DFT results

| Formula | Symmetry | Case | Functional | Remark | Energy of formation [eV] |
|---|---|---|---|---|---|
| Ti3Pt5 | P4/mmm | neutral Pt vacancy (next to 5 Pt and 5 Ti), 32-atom cell, Pt-rich | TM | doubtful: it includes the strain energy of another functional's geometry | 2.30 |
| LaPtNi2 | C2/m | neutral vacancy on the La sublattice (V_La) (20-fold site), pure-element reservoirs, 36-atom supercell | r2SCAN meta-GGA | - | 2.29 |
| YAgCuIn | F-43m | neutral Cu-on-Y antisite, 32-atom cell, from the pure elements | r2SCAN+D3(BJ)-ATM | - | 2.38 |
| CdZnGeO4 | Cm | neutral vacancy on the O sublattice (V_O) (site 2 of 8), pure-element reservoirs, 28-atom supercell | r2SCAN+D3(BJ)-ATM | - | 3.43 |
| InGa5P3Sb3 | P1 | neutral vacancy on the Sb sublattice (V_Sb) (site 3 of 3), pure-element reservoirs, 24-atom supercell | MACE-MPA-0 (machine-learned potential) | - | 1.81 |
| Sc2GeN | R-3m | neutral Sc vacancy, 28-atom cell, from the pure elements | PET-OMat-S (machine-learned potential) | - | 3.11 |
| Rb3KCu2P2 | Pm | neutral vacancy on the Rb sublattice (V_Rb) (site 2 of 3), pure-element reservoirs, 32-atom supercell | MACE-MPA-0 (machine-learned potential) | - | 0.28 |
| HfTi4NbN6 | P3m1 | neutral vacancy on the N sublattice (V_N) (site 5 of 6), pure-element reservoirs, 48-atom supercell | DFT (PBEsol) | - | 2.17 |
| La5PdCu2 | Fmmm | neutral antisite Cu on the Pd sublattice (Cu_Pd), pure-element reservoirs, 32-atom supercell | PET-MAD-S 1.6 (machine-learned potential) | doubtful: it relaxed to a cell whose proportions differ from the given one's by over 8% | 1.31 |
| Ta4B3Sn | P6_3/mmc | neutral vacancy on the B sublattice (V_B) (site 1 of 2), pure-element reservoirs, 48-atom supercell | r2SCAN+SOC | - | 1.82 |
| YGa6 | P4/nbm | neutral Ga interstitial, 28-atom cell, Ga-rich | SevenNet-l3i5 (machine-learned potential) | - | 0.52 |
| Si2CGe | Cmm2 | neutral C vacancy (site 2 of 2), 32-atom cell, from the pure elements | optB88-vdW | doubtful: it includes the strain energy of another functional's geometry | 1.61 |
| Ti3GaCN | P-3m1 | neutral vacancy on the Ti sublattice (V_Ti) (next to 6 N), pure-element reservoirs, 48-atom supercell | HSE06 hybrid DFT | doubtful: it includes the strain energy of another functional's geometry | 2.98 |
| Ta5Cr | Cmmm | neutral vacancy on the Ta sublattice (V_Ta) (site 3 of 3), supercell size: 24 atoms, chemical potential limit: Ta-rich | optPBE-vdW | doubtful: it includes the strain energy of another functional's geometry | 2.44 |
| Pb2Sn2SSe3 | R-3m | neutral vacancy on the S sublattice (V_S), pure-element reservoirs, 32-atom supercell | rSCAN | doubtful: it includes the strain energy of another functional's geometry | 2.48 |
| InSn3Se4 | P4/mmm | neutral vacancy on the Se sublattice (V_Se) (next to 4 In and 2 Sn), pure-element reservoirs, 32-atom supercell | r2SCAN+SOC | doubtful: it includes the strain energy of another functional's geometry | 1.59 |
| FeGaAl | I4mm | neutral antisite Al on the Fe sublattice (Al_Fe), pure-element reservoirs, 27-atom supercell | AM05 | doubtful: it includes the strain energy of another functional's geometry | 1.71 |
| Hf5Ru4Zn | P4/mmm | neutral vacancy on the Hf sublattice (V_Hf) (site 1 of 3), pure-element reservoirs, 40-atom supercell | r2SCAN+SOC | doubtful: it includes the strain energy of another functional's geometry | 4.50 |
| Ga3Al4As6Sb | Imm2 | neutral Al interstitial, 28-atom cell, from the pure elements | vdW-DF-cx | doubtful: it includes the strain energy of another functional's geometry | 2.82 |
| Sr2Sc2Bi2S | I4/mmm | neutral vacancy on the Sc sublattice (V_Sc), pure-element reservoirs, 35-atom supercell | PET-OMat-S (machine-learned potential) | - | -0.03 |
| Hf3GaC2 | P6_3/mmc | neutral antisite Ga on the C sublattice (Ga_C), pure-element reservoirs, 36-atom supercell | DFT (PBEsol) | - | 4.32 |
| hexagonal HfB2 | - | neutral vacancy on the B sublattice (V_B), supercell size: 24 atoms, chemical potential limit: Hf-rich | SCAN | doubtful: it includes the strain energy of another functional's geometry | 2.25 |
| ZrTi4NbN6 | P2/m | neutral vacancy on the Ti sublattice (V_Ti) (site 1 of 2), pure-element reservoirs, 24-atom supercell | PET-OMat-S (machine-learned potential) | - | 2.66 |
| Co4PtAl5 | P4/mmm | neutral vacancy on the Al sublattice (V_Al) (site 1 of 3), pure-element reservoirs, 40-atom supercell | DFT (PBEsol) | - | 3.61 |